Simulation summary

RPA@PBEsol predicts that Cr7Ni (space group Im-3m, #229) (remark: doubtful: it includes the strain energy of another functional's geometry) has a ΔHf of 0.08 eV per atom.
rev-vdW-DF2 predicts that W2O3I2Br2 (space group P1, #1) has a ΔHf of -1.40 eV per atom.
PBEsol predicts that Ca2RuAsO6 (space group C2/m) has a ΔHf of -1.97 eV per atom.
MACE-MPA-0 (machine-learned potential) gives Ir5Pt (space group P4/mmm, #123) a ΔHf of 0.02 eV per atom.
revTPSS gives Ba4SO3 (space group P-43m) a ΔHf of -2.31 eV per atom.
PBEsol predicts that BaPd2AsSb (space group I4/mmm, #139) has a ΔHf of -0.81 eV per atom.
r2SCAN predicts that BaGd2Te3 (space group C2/m, #12) has a ΔHf of -1.72 eV per atom.
vdW-DF-cx gives LaFI2 (space group R3m, #160) a ΔHf of -2.77 eV per atom.
r2SCAN predicts that WV2O6 (space group C2, #5) (remark: not the ground state; doubtful: it includes the strain energy of another functional's geometry) has a ΔHf of -2.26 eV per atom.
r2SCAN gives Hf2C (space group P-3m1, #164) a ΔHf of -0.76 eV per atom.
HSE06 predicts that MnAu5 (space group Cmmm, #65) has a ΔHf of -0.18 eV per atom.
PBEsol gives Ba2ZnBi2 (space group Cmc21, #36) a ΔHf of -0.73 eV per atom.
OFR2 gives Hf4Ni4BiSb3 (space group Fmm2, #42) (remark: doubtful: it includes the strain energy of another functional's geometry) a ΔHf of -0.44 eV per atom.
HSE06 predicts that B2PAs (space group I-42d, #122) has a ΔHf of -0.31 eV per atom.
r2SCAN+D3(BJ) predicts that TaNb5C3Te6 (space group Cm, #8) has a ΔHf of -0.61 eV per atom.
optB88-vdW gives NaInSb (space group P1, #1) (remark: doubtful: it includes the strain energy of another functional's geometry) a ΔHf of -0.27 eV per atom.